Computed values

We ran PET-OMat-S (machine-learned potential) on NbWCoAl₆ [No. 3] and found that its lowest zone-center optical phonon frequency (negative if imaginary) is -82.98 1/cm.